Formula & Symmetry & Case & Functional & Result & experiment \\
\hline
SnGeS$_2$ & P2$_1$/m, #11 & - & r2SCAN+rVV10 & lattice thermal conductivity in its best direction at 300 K by the Boltzmann equation in r2SCAN 4.64 W/(m K) & - \\
AlLaTeO$_6$ & P$\bar{6}$c2, #188 & temperature: 300 & r2SCAN & lattice thermal conductivity in its best direction at 300 K by the Boltzmann equation in r2SCAN 11.73 W/(m K); mean lattice thermal conductivity with one isotope of each element at 300 K by the Boltzmann equation in r2SCAN 11.67 W/(m K); share of the heat-carrying phonons' scattering that is by four-phonon collisions at 300 K by the Boltzmann equation in r2SCAN 2.9 %; free path beyond which half of the heat is carried at 300 K by the Boltzmann equation in r2SCAN 49.9 nm; lattice thermal conductivity along a at 300 K by the Boltzmann equation in r2SCAN 11.73 W/(m K); lattice thermal conductivity along b at 300 K by the Boltzmann equation in r2SCAN 11.73 W/(m K) & - \\
GaMgON & Pca2$_1$, #29 & - & r2SCAN & lattice thermal conductivity in its best direction at 300 K by the Boltzmann equation in r2SCAN 65.38 W/(m K) & - \\
AlCs$_3$O$_3$ & P2$_1$/c, #14 & temperature: 300 & r2SCAN & lattice thermal conductivity in its best direction at 300 K by the Boltzmann equation in r2SCAN 0.64 W/(m K); mean lattice thermal conductivity with one isotope of each element at 300 K by the Boltzmann equation in r2SCAN 0.51 W/(m K); share of the heat-carrying phonons' scattering that is by four-phonon collisions at 300 K by the Boltzmann equation in r2SCAN 18.1 %; free path beyond which half of the heat is carried at 300 K by the Boltzmann equation in r2SCAN 3.8 nm; lattice thermal conductivity along a at 300 K by the Boltzmann equation in r2SCAN 0.58 W/(m K); lattice thermal conductivity along b at 300 K by the Boltzmann equation in r2SCAN 0.41 W/(m K) & - \\
BaCd2Sb2 & Pnma & temperature: 300 & r2SCAN & lattice thermal conductivity in its best direction at 300 K by the Boltzmann equation in r2SCAN 0.94 W/(m K); mean lattice thermal conductivity with one isotope of each element at 300 K by the Boltzmann equation in r2SCAN 0.64 W/(m K); share of the heat-carrying phonons' scattering that is by four-phonon collisions at 300 K by the Boltzmann equation in r2SCAN 12.5 %; free path beyond which half of the heat is carried at 300 K by the Boltzmann equation in r2SCAN 7.6 nm; lattice thermal conductivity along a at 300 K by the Boltzmann equation in r2SCAN 0.45 W/(m K); lattice thermal conductivity along b at 300 K by the Boltzmann equation in r2SCAN 0.94 W/(m K) & - \\
Pd$_2$Be$_4$Se$_5$S & P$\bar{4}$m2, #115 & temperature: 300 & r2SCAN & lattice thermal conductivity in its best direction at 300 K by the Boltzmann equation in r2SCAN 28.23 W/(m K); mean lattice thermal conductivity with one isotope of each element at 300 K by the Boltzmann equation in r2SCAN 24.28 W/(m K); share of the heat-carrying phonons' scattering that is by four-phonon collisions at 300 K by the Boltzmann equation in r2SCAN 6.4 %; free path beyond which half of the heat is carried at 300 K by the Boltzmann equation in r2SCAN 73.9 nm; lattice thermal conductivity along a at 300 K by the Boltzmann equation in r2SCAN 28.23 W/(m K); lattice thermal conductivity along b at 300 K by the Boltzmann equation in r2SCAN 28.23 W/(m K) & - \\
GaBa$_3$N$_3$ & P6$_3$/m, #176 & temperature: 300 & r2SCAN & lattice thermal conductivity in its best direction at 300 K by the Boltzmann equation in r2SCAN 3.25 W/(m K); mean lattice thermal conductivity with one isotope of each element at 300 K by the Boltzmann equation in r2SCAN 2.30 W/(m K); share of the heat-carrying phonons' scattering that is by four-phonon collisions at 300 K by the Boltzmann equation in r2SCAN 11.6 %; free path beyond which half of the heat is carried at 300 K by the Boltzmann equation in r2SCAN 22.2 nm; lattice thermal conductivity along a at 300 K by the Boltzmann equation in r2SCAN 1.82 W/(m K); lattice thermal conductivity along b at 300 K by the Boltzmann equation in r2SCAN 1.82 W/(m K) & - \\
Mo$_3$Ca$_2$O$_8$ & P6$_3$mc, #186 & temperature: 300, grain: 20 & r2SCAN & lattice thermal conductivity in its best direction at 300 K by the Boltzmann equation in r2SCAN 8.08 W/(m K); mean lattice thermal conductivity with one isotope of each element at 300 K by the Boltzmann equation in r2SCAN 8.05 W/(m K); share of the heat-carrying phonons' scattering that is by four-phonon collisions at 300 K by the Boltzmann equation in r2SCAN 2.2 %; free path beyond which half of the heat is carried at 300 K by the Boltzmann equation in r2SCAN 41.9 nm; lattice thermal conductivity along a at 300 K by the Boltzmann equation in r2SCAN 8.08 W/(m K); lattice thermal conductivity along b at 300 K by the Boltzmann equation in r2SCAN 8.08 W/(m K) & - \\
HgCu$_2$SiTe$_4$ & I$\bar{4}$, #82 & - & r2SCAN & lattice thermal conductivity in its best direction at 300 K by the Boltzmann equation in r2SCAN 1.94 W/(m K) & - \\
As$_2$Te$_2$Se & P2$_1$, #4 & temperature: 300 & r2SCAN+rVV10 & lattice thermal conductivity in its best direction at 300 K by the Boltzmann equation in r2SCAN 0.87 W/(m K); mean lattice thermal conductivity with one isotope of each element at 300 K by the Boltzmann equation in r2SCAN 0.64 W/(m K); share of the heat-carrying phonons' scattering that is by four-phonon collisions at 300 K by the Boltzmann equation in r2SCAN 9.2 %; free path beyond which half of the heat is carried at 300 K by the Boltzmann equation in r2SCAN 29.0 nm; lattice thermal conductivity along a at 300 K by the Boltzmann equation in r2SCAN 0.45 W/(m K); lattice thermal conductivity along b at 300 K by the Boltzmann equation in r2SCAN 0.62 W/(m K) & - \\
CuPt-ordered GaInAs$_2$ & - & temperature: 300 & r2SCAN+rVV10 & lattice thermal conductivity in its best direction at 300 K by the Boltzmann equation in r2SCAN 20.44 W/(m K); mean lattice thermal conductivity with one isotope of each element at 300 K by the Boltzmann equation in r2SCAN 19.62 W/(m K); share of the heat-carrying phonons' scattering that is by four-phonon collisions at 300 K by the Boltzmann equation in r2SCAN 13.4 %; free path beyond which half of the heat is carried at 300 K by the Boltzmann equation in r2SCAN 161.1 nm; lattice thermal conductivity along a at 300 K by the Boltzmann equation in r2SCAN 20.44 W/(m K); lattice thermal conductivity along b at 300 K by the Boltzmann equation in r2SCAN 20.44 W/(m K) & In0.5Ga0.5As (alloy, F-43m): thermal conductivity 0.05 W/(cm K), or 5 W/(m K) (polycrystal, lattice part, minimum of the alloy series) \\
In2ThO4 & P4/mmm & temperature: 300 & r2SCAN & lattice thermal conductivity in its best direction at 300 K by the Boltzmann equation in r2SCAN 13.57 W/(m K); mean lattice thermal conductivity with one isotope of each element at 300 K by the Boltzmann equation in r2SCAN 12.30 W/(m K); share of the heat-carrying phonons' scattering that is by four-phonon collisions at 300 K by the Boltzmann equation in r2SCAN 4.4 %; free path beyond which half of the heat is carried at 300 K by the Boltzmann equation in r2SCAN 127.7 nm; lattice thermal conductivity along a at 300 K by the Boltzmann equation in r2SCAN 13.57 W/(m K); lattice thermal conductivity along b at 300 K by the Boltzmann equation in r2SCAN 13.57 W/(m K) & - \\
Ag2CdGeTe4 & I-4 & temperature: 300 & r2SCAN+rVV10 & lattice thermal conductivity in its best direction at 300 K by the Boltzmann equation in r2SCAN 0.79 W/(m K); mean lattice thermal conductivity with one isotope of each element at 300 K by the Boltzmann equation in r2SCAN 0.78 W/(m K); share of the heat-carrying phonons' scattering that is by four-phonon collisions at 300 K by the Boltzmann equation in r2SCAN 32.2 %; free path beyond which half of the heat is carried at 300 K by the Boltzmann equation in r2SCAN 24.3 nm; lattice thermal conductivity along a at 300 K by the Boltzmann equation in r2SCAN 0.79 W/(m K); lattice thermal conductivity along b at 300 K by the Boltzmann equation in r2SCAN 0.79 W/(m K) & - \\
Al$_4$ZnMgS$_8$ & F$\bar{4}$3m, #216 & temperature: 300 & r2SCAN & lattice thermal conductivity in its best direction at 300 K by the Boltzmann equation in r2SCAN 9.73 W/(m K); mean lattice thermal conductivity with one isotope of each element at 300 K by the Boltzmann equation in r2SCAN 9.85 W/(m K); share of the heat-carrying phonons' scattering that is by four-phonon collisions at 300 K by the Boltzmann equation in r2SCAN 3.8 %; free path beyond which half of the heat is carried at 300 K by the Boltzmann equation in r2SCAN 95.9 nm; lattice thermal conductivity along a at 300 K by the Boltzmann equation in r2SCAN 9.73 W/(m K); lattice thermal conductivity along b at 300 K by the Boltzmann equation in r2SCAN 9.73 W/(m K) & - \\
InRbCsSb$_2$ & Pnma, #62 & - & r2SCAN+rVV10 & lattice thermal conductivity in its best direction at 300 K by the Boltzmann equation in r2SCAN 0.41 W/(m K) & - \\
CsHgAlSe3 & C2/c & temperature: 300 & r2SCAN & lattice thermal conductivity in its best direction at 300 K by the Boltzmann equation in r2SCAN 0.60 W/(m K); mean lattice thermal conductivity with one isotope of each element at 300 K by the Boltzmann equation in r2SCAN 0.41 W/(m K); share of the heat-carrying phonons' scattering that is by four-phonon collisions at 300 K by the Boltzmann equation in r2SCAN 19.0 %; free path beyond which half of the heat is carried at 300 K by the Boltzmann equation in r2SCAN 7.2 nm; lattice thermal conductivity along a at 300 K by the Boltzmann equation in r2SCAN 0.48 W/(m K); lattice thermal conductivity along b at 300 K by the Boltzmann equation in r2SCAN 0.30 W/(m K) & - \\